According to HSE06 on r²SCAN+rVV10 geometries, an isolated slab with 2 metal-atom layers built from bulk ferroelectric Pca21 HfO2 in the (100) orientation (polarization along c, H2O adsorbed on both sides, 2 per side per 25 Å² surface cell) (remark: not checked against measurements; sensitive to the arrangement of H; the k-mesh can miss a band edge) has an electron affinity (EA) based on the bulk conduction band edge, averaged over the top and bottom surfaces of 0.69 eV.
According to RPBE, the Σ9 (111)/(-1-15)[1-10] asymmetric tilt grain boundary in CsCl-type NiAl (remark: not checked against measurements) has a work of separation, W_sep of 3.04 J m-2.
At the r²SCAN+rVV10 level, a top Al atom (originally bonded to 3 O) carrying 1 CF3COO (the surface has 1 H on its O atoms) on a-Al2O3 surface, no adsorbates (simulation cell with a 1.11 nm² cross-section parallel to the surface) (remark: one patch of a glass that a learned potential made) shows a Bader atomic charge of Al of 2.58 e, a total ligand charge from Bader analysis of -0.90 e, an outward atomic displacement of Al of 0.13 angstrom, a shortest Al-surface bond distance, d_min of 1.71 angstrom and a CN of Al to the surface (remaining bonds, excluding ligands) of 3.
At the detailed balance with unit sticking on r²SCAN+rVV10//rev-vdW-DF2 level, HCN adsorbate on NiSi2(111), Si-terminated (remark: the same calculation in rev-vdW-DF2 missed its lab check on binding energies) shows a log10 k_des (s⁻¹) at 200 °C of 8.0, a log10 k_des (s⁻¹) at 300 °C of 9.5 and a log10 k_des (s⁻¹) at 400 °C of 10.6.
At the DD-PBE0 on r²SCAN geometries level, an extra Ru atom in amorphous Al3O3N (charge +1, Fermi level at mid-gap, mean over cells' lowest sites) (remark: not checked against measurements; a learned potential made the glass) shows an E_sol (ref. free Ru atom) of -2.24 eV.
At the r²SCAN+rVV10 level, the band of the scissor of SiH2 bonded to two Si (one mode per cell) at the reacting site after the step Si2H6(g) → Si2H5* + H* (at an adatom and the nearest rest atom (bare Si and bare Si)) on clean Si(111)-2×2 with adatoms (1.5 nm² cell) (remark: not checked against measurements; this method's intensities are noisy on Si and Ge, and weak ones by twofold or more; the product may have lower forms) shows an IR intensity per cell from the dynamic dipole normal to the surface of 4.7 km/mol.
According to r²SCAN-D4 on a saddle from the learned potential OrbMol-v2, the reaction of TiCl4 with HCOOH to form Ti(HCOO)Cl3 and HCl in the gas phase (remark: not checked against measurements; DFT didn't confirm this saddle) has a relative electronic energy ΔE of the singlet TS (separated reactants as zero) of 10.2 kJ/mol.
According to ωB97X-D3(BJ), gaseous CoH2F (name: fluorodihydridocobalt) (remark: a ground state's spin is unsure; a species has a lower, rearranged form) has a harmonic vibrational frequency of mode 1 of 6 (ascending order) of 560 cm⁻¹, a harmonic vibrational frequency of mode 2 of 6 (ascending order) of 576 cm⁻¹, a harmonic vibrational frequency of mode 3 of 6 (ascending order) of 662 cm⁻¹, a harmonic vibrational frequency of mode 4 of 6 (ascending order) of 732 cm⁻¹, a harmonic vibrational frequency of mode 5 of 6 (ascending order) of 2188 cm⁻¹ and a harmonic vibrational frequency of mode 6 of 6 (ascending order) of 2222 cm⁻¹.
According to RPBE + Boltzmann transport, Au3Zr [Pmmn] (with lattice parameters ordered a < b) (remark: the same calculation in r2SCAN missed its lab check) has a phonon-limited electrical resistivity along a at 673 K of 82.5 μΩ·cm, a ρph along the b axis at 673 K of 48.9 μΩ·cm, a ρph along the c axis at 673 K of 103 μΩ·cm and an average electrical resistivity over crystal directions at 673 K, phonon scattering only of 70.9 μΩ·cm.
According to rev-vdW-DF2, the surface reaction ZnCl2_ads → ZnCl_ads + Cl_ads on Rh(111) with 11.9 × 10¹⁴ cm⁻² of preadsorbed Zn (1.01 nm² of surface per periodic cell) (remark: the surface itself rearranges) has a breaking Zn-Cl bond distance at the TS of 2.71 angstrom, a rigid-slab imaginary frequency at the first-order saddle point, given as a positive number of 21 cm⁻¹, a net atomic Bader charges summed over the adsorbate in the transition state of -0.54 e and a zero-point energy correction to the forward activation energy of 0.00 eV.
According to rev-vdW-DF2, the decomposition of surface-bound C2H4 to 2 surface-bound CH2 fragments on nitrogen/titanium-terminated TiN(100) (remark: not checked against measurements) has a reaction energy for separately adsorbed reactants and products of 1.89 eV.
According to PBE0-D3(BJ), gaseous SiCl3CH2CHCH2 has a shortest C-H bond length of 1.080 angstrom, a maximum C-H bond length of 1.09 angstrom, a minimum C–C bond length of 1.330 angstrom, a max. C-C bond length of 1.49 angstrom, a d_Si-C of 1.86 angstrom and a d_Si-Cl of 2.04 angstrom.
According to vdW-DF2, the SOCl2 adsorption complex on clean W(110) (coverage 0.88 per nm², reacted: split into S (on W), O (on W) and 2 × Cl (on W), 1 S-O and 2 S-Cl bonds opened) has a min. d(O–W), adsorbate O to surface W of 2.07 angstrom.
At the PBEsol on r²SCAN+rVV10 geometries level, a ferroelectric o-phase (Pca21) Hf0.5Zr0.5O2 (001) layer between two grounded W (110) contacts (8 cation planes, ordered cation sublattice, film's in-plane lattice imposed on bcc W, abrupt monodomain model, top interface with Al on all outermost cation sites and a deficit of 1/2 O per such site, P (from cubic fluorite) pointing away from the bottom interface) (remark: the same calculation in HSE06 missed its lab check) shows an electron barrier Φe at the interface with negative bound polarization charge of 1.36 eV, an electron barrier height for polarization directed toward the interface of 1.25 eV, a Schottky barrier for holes ΦBp (P away from the contact) of 2.69 eV and a depth of the valence-band maximum below the electrode Fermi level (P toward the interface) of 2.80 eV.
According to r²SCAN+rVV10, the reaction Si-CH3 + H2 → Si-H + CH4 of one molecule with one Si-CH3 bond in hydrogenated amorphous SiC with 42 atomic percent hydrogen (simulated as Si40C44H60) (bond with min. ETS among those tested) (remark: barely checked against measurements; the glass is a bond-switching model; probably about 0.2 eV too low, to judge by coupled cluster on molecules) has an activation energy relative to the molecule's lowest-energy state next to the bond of 2.05 eV.
At the ωB97M-V//ωB97X-D3(BJ) level, the dissociation of gaseous WH2Cl2⁺ into WHCl2 and H⁺ (remark: not checked against measurements) shows a ΔE of dissociation at 0 K of 8.13 eV.
According to B2GP-PLYP-D3(BJ)//ωB97X-D3(BJ), the gas-phase dissociative ionization e⁻ + GeMe2(SiH3) → GeMe2⁺ + SiH3 + 2 e⁻ (remark: not checked against measurements) has a thermodynamic threshold (T = 0 K) of 9.76 eV.
According to LC-ωPBE-D3(BJ)/SMD//B3LYP-D4 with no outer waters, the reaction [Zn(NH3)3(H2O)3]²⁺ + NH3 ⇌ [Zn(NH3)4]²⁺ + 3 H2O in aqueous solution (remark: the same calculation in ωB97M-V/SMD missed its lab check; the method's mean absolute error on like measurements is 8.8 log units) has a log10 K_assoc at T = 25 °C of 11.6.
According to r²SCAN on HSE06 geometries, a Zr-site vacancy (V(Zr)) in zirconium silicate [I41/amd] (charge -3, spin 1/2, about Cs symmetry, nucleus: Zr with 8 O at 1.97 to 2.38 Å, 2.37 Å from the atom with the most spin) (remark: this charge is never the stable one; the state is in doubt; the isotropic part lacks core polarization; in a test radical the isotropic part was over 25% off the all-electron value) has a ⁹¹Zr dipolar hyperfine term T (A∥ = a_iso + 2T) of 0.41 MHz.
According to r²SCAN with HSE06 band edges, a substitutional Co impurity at the In site (Co(In)) in w-indium nitride (using elemental reference phases for the atomic chemical potentials) (remark: an unsure finite-size correction; not checked against measurements) has a formation energy with the Fermi level at midgap of 1.37 eV and a q minimizing the formation energy E_f(q) at EF = Eg/2 above the VBM of 1 e.
According to CCSD(T) with measured sublimation enthalpies, the reaction Ru(C6H6)(chd)(g) + 24 N2O(g) → Ru(s) + 12 CO2(g) + 7 H2(g) + 24 N2(g) (chd: 1,3-cyclohexadiene) has a ΔrH(298 K) of -72.75 eV.
At the PBEsol (partly with r²SCAN force constants) + T-matrix and Boltzmann transport level, a substitutional Nb impurity at the Si site (Nb(Si)) in zinc-blende silicon carbide (charge state +1, free-carrier scattering neglected, defect concentration 1 × 10²⁰ cm⁻³) (remark: the same calculation in r2SCAN missed its lab check on dopants that give free carriers; the defect's scattering is probably a little low; may not be converged in the phonon mesh; from a small supercell, whose images affect the defect strongly) shows a 300 K lattice thermal conductivity with phonon MFPs boundary-limited to 20 nm of 29.1 W m-1 K-1, a 300 K lattice thermal conductivity with phonon MFPs boundary-limited to 100 nm of 61.3 W m-1 K-1 and a 300 K lattice thermal conductivity with phonon MFPs boundary-limited to 1000 nm of 97.1 W m-1 K-1.
According to rev-vdW-DF2, a substitutional F impurity at a lattice site 2.3 Å beneath the (111) surface of Pt (remark: this method missed its lab check on pure metals) has a F-for-Pt substitutional energy with μ(F) = E(HF, gas) − ½E(H2, gas) and μ(Pt) = E(solid Pt) per atom of 2.81 eV and an energy change on moving the impurity to this site from an equivalent site 4.6 Å below the surface of -0.15 eV.
According to optB88-vdW//rev-vdW-DF2, an adlayer of CHC on Mo(321) (1.11 nm² cell) has a mean reaction energy per adsorbate for forming the adlayer from CH4(g) and H2(g), at 0.9 nm⁻² of 1.23 eV, a mean reaction energy per adsorbate for forming the adlayer from CH4(g) and H2(g), at 2.7 nm⁻² of 1.08 eV, a mean reaction energy per adsorbate for forming the adlayer from CH4(g) and H2(g), at 3.6 nm⁻² of 1.13 eV, a mean reaction energy per adsorbate for forming the adlayer from CH4(g) and H2(g), at 4.5 nm⁻² of 1.13 eV, a mean reaction energy per adsorbate for forming the adlayer from CH4(g) and H2(g), at 5.4 nm⁻² of 1.17 eV and a mean reaction energy per adsorbate for forming the adlayer from CH4(g) and H2(g), at 7.2 nm⁻² of 1.57 eV.
According to r²SCAN + Boltzmann transport with a constant mean free path, HgNa2Pb [Cmcm] (structure relaxed with r2SCAN, axes chosen so that a > b > c) (remark: this method missed its lab check; so anisotropic that a polycrystal's value can lie far from the mean) has a Hall carrier concentration nH at 295 K (from the magnitude of the mean RH) of 0.120 ×10²² cm⁻³ and a Hall mobility per nanometre of carrier mean free path (T = 295 K) of 9.24 cm² V⁻¹ s⁻¹.
According to ωB97M-V/SMD//B3LYP-D4 with no outer waters, [Ni(NCS)(H2O)5]⁺ dissolved in water (octahedral, triplet, ligand bound by 1 N; ligand, in any protonation state: thiocyanate) has an energy of the highest occupied molecular orbital of -8.625 eV, a LUMO eigenvalue (state may have diffuse character) of 0.402 eV, a solvation energy from a continuum solvent model of -378.8 kJ/mol and a dipole moment μ about the centre of mass of 16.61 D.
At the r²SCAN + Boltzmann transport with a constant relaxation time level, ScAu2 [I4/mmm] (r2SCAN structure) (remark: this method missed its lab check on Hall coefficients for a constant mean free path; the mean Hall coefficient's sign depends on the scattering that is assumed) shows an ordinary RH (B ∥ a, B → 0, 295 K) of -3.50 ×10⁻¹⁰ m³/C, an ordinary weak-field Hall coefficient at 295 K with the field along the c axis (negative for electron-like carriers) of 1.55 ×10⁻¹⁰ m³/C and an ordinary Hall effect (OHE) coefficient averaged over orientations at 295 K (weak field, negative for electrons) of -1.82 ×10⁻¹⁰ m³/C.
At the PBE0-D3(BJ)//ωB97X-D3(BJ) level, the gas-phase dissociative ionization e⁻ + GaMe2(NSi2H6) → GaMe(NSi2H6) + CH3⁺ + 2 e⁻ (remark: not checked against measurements) shows a thermodynamic threshold (T = 0 K) of 13.15 eV.
According to PBE0-D3(BJ)/SMD//B3LYP-D4 with no outer waters, the aqueous conversion of [CeF2(H2O)6]⁺ (dodecahedral, doublet) to [CeF2(H2O)4]⁺ (octahedral, doublet) (water in the balanced reaction taken as liquid) (remark: not checked against measurements) has a standard Gibbs energy change (ΔG°, 25 °C) of -10.2 kJ/mol.
According to RPBE//rev-vdW-DF2, Si2Cl6(ads) → 2 SiCl3(ads) on Mo5Si3(110) with Si termination (remark: the path may rise further; a lower path, on which other bonds change too, may exist; only an estimate, as no saddle converged; the reactant is unbound in this method, so this means little) has an energy barrier for the surface reaction from the adsorbed initial state of 1.32 eV.
At the LAK on r²SCAN geometries level, an O atom (bonded to 1 Ga and 3 Zn; 3.16 Å from the defect) at an O vacancy (charge +2; the missing O was bonded to 1 Ga and 3 Zn; nearest metals Zn at 1.9 Å, Zn at 2.4 Å, Ga at 2.8 Å, Zn at 3.0 Å and Zn at 3.1 Å) in amorphous In-Ga-Zn oxide (In:Ga:Zn = 1:3:6) (remark: such values missed their lab check; a learned potential made the glass) shows a C_Q(¹⁷O) of 1.55 MHz.
According to DFT-HSE06, oxygen-deficient tetragonal HfO2 (P42/nmc), 6.25% of O sites vacant with no charge compensation (relaxed lattice, Hf32O60 simulation cell) (remark: not checked against measurements; the tetragonal cell is distorted, and is tetragonal only on average) has a min(apc, bpc, cpc) of 5.055 angstrom, an intermediate pseudo-cubic cell parameter of 5.058 angstrom and a largest of the three pseudocubic cell lengths of 5.171 angstrom.